First-principles data

formula	symmetry	system	functional	calculated band gap [eV]
tetragonal Zn2Ir2La	I4/mmm	[100], [001] shear strain component = +5.4%	PBEsol+SOC	0.00
CI3F3Si	C2/m	at 3 GPa	LDA	2.43
monoclinic MnS6F2	C2/m	-	r²SCAN+SOC	1.65
tetragonal CuAuPS4	I-4	-	HSE06	0.00